At the rVV10 level, PbS2 (R-3m) shows a density of electronic states g(E) within roughly 0.2 eV on either side of the Fermi level of 0.497 states/eV per atom.
According to LDA, CuGaZn (P4/nmm) has a density of electronic states g(E) within roughly 0.2 eV on either side of the Fermi level of 0.308 states/eV per atom.
According to vdW-DF-cx, WMoRuPt (Pmmm) has a density of electronic states g(E) within roughly 0.2 eV on either side of the Fermi level of 0.584 states/eV per atom and a ⟨v_F⟩ of 5.714 10⁵ m/s.
At the LDA level, TaTiSn2C4 (P3m1) shows a density of electronic states g(E) within roughly 0.2 eV on either side of the Fermi level of 0.212 states/eV per atom.
At the r²SCAN level, TaZr2CN2 (Imm2) shows a density of electronic states g(E) within roughly 0.2 eV on either side of the Fermi level of 0.302 states/eV per atom, an orientationally averaged unscreened plasma frequency of 6.962 eV and an orientation-averaged ρλ product of 8.926 10⁻¹⁶ Ω m².
At the r²SCAN level, BaCd2AgSi (I4mm) shows a density of electronic states g(E) within roughly 0.2 eV on either side of the Fermi level of 0.348 states/eV per atom, an orientationally averaged unscreened plasma frequency of 4.534 eV, a basal-plane Drude plasma energy ħω_p of 4.218 eV, a Drude plasma energy ħω_p along the c axis of 5.107 eV, an orientation-averaged ρλ product of 18.32 10⁻¹⁶ Ω m² and a ρλ figure of merit for basal-plane transport of 19.47 10⁻¹⁶ Ω m².
According to PBEsol, LaNiRuSi2 (I-4m2) has a density of electronic states g(E) within roughly 0.2 eV on either side of the Fermi level of 0.557 states/eV per atom, a G_VRH of 79.72 GPa, an aggregate Young's modulus Y (VRH) of 199.6 GPa, a C11 of 235.1 GPa, a C12 of 103.7 GPa and a C13 of 97.38 GPa.
At the PBEsol level, WCoCuAl (P4mm) shows a density of electronic states g(E) within roughly 0.2 eV on either side of the Fermi level of 0.570 states/eV per atom, a ⟨v_F⟩ of 3.479 10⁵ m/s, a G_VRH of 92.28 GPa, an aggregate Young's modulus Y (VRH) of 242.5 GPa, an orientationally averaged unscreened plasma frequency of 4.156 eV and a basal-plane Drude plasma energy ħω_p of 3.934 eV.
According to r²SCAN, CsCl-type IrAl ((110) in-plane biaxial strain of +2.25%, no out-of-plane cell relaxation) has a density of electronic states g(E) within roughly 0.2 eV on either side of the Fermi level of 0.291 states/eV per atom, a ⟨v_F⟩ of 3.561 10⁵ m/s, a strain energy per atom of 23.03 meV atom⁻¹ and a mean biaxial stress (tension positive) of 11.52 GPa.
At the r²SCAN level, AlZr4InC2 (P-6m2) (lattice parameters set to MgZr4InC2 values) shows a density of electronic states g(E) within roughly 0.2 eV on either side of the Fermi level of 0.283 states/eV per atom.
At the PBEsol level, Fe2Ni2In (R-3m) shows a density of electronic states g(E) within roughly 0.2 eV on either side of the Fermi level of 1.069 states/eV per atom, an electron spin polarization in an energy window around E_F of -60.20 %, a G_VRH of 39.18 GPa, an aggregate Young's modulus Y (VRH) of 109.1 GPa, a C11 of 288.6 GPa and a C12 of 133.7 GPa.
According to r2SCAN+SOC, MoPt2-type VPt2 (Immm) has a density of electronic states g(E) within roughly 0.2 eV on either side of the Fermi level of 0.669 states/eV per atom.
According to PBEsol, Al4AsS3 (I4/mmm) (ε_[001] = +2.4%, uniaxial) has a density of electronic states g(E) within roughly 0.2 eV on either side of the Fermi level of 0.326 states/eV per atom, a strain energy per atom of 3.635 meV atom⁻¹ and a tension-positive uniaxial stress of 2.719 GPa.
According to HSE06, NbNi2 (Immm) (+2.4% isotropic strain within the (001) plane) has a density of electronic states g(E) within roughly 0.2 eV on either side of the Fermi level of 0.478 states/eV per atom and a ⟨v_F⟩ of 5.513 10⁵ m/s.
According to WC, Ta2MoN3 (R32) (+2% uniaxial strain along [0001], other dimensions held) has a density of electronic states g(E) within roughly 0.2 eV on either side of the Fermi level of 0.407 states/eV per atom.
At the r²SCAN level, AgCu2Zn4 (I4/mmm) shows a density of electronic states g(E) within roughly 0.2 eV on either side of the Fermi level of 0.208 states/eV per atom.